Calculated properties

When monoclinic SnPb2Li4GeS4Se4 in P2 is calculated with DFT (PBEsol) (remark: doubtful: the cell and its end members may not have kept one structure), the enthalpy of mixing ΔH_mix from the P2 end members Li2PbSnS2Se2 and Li2PbGeS2Se2 is 3.419 meV atom⁻¹.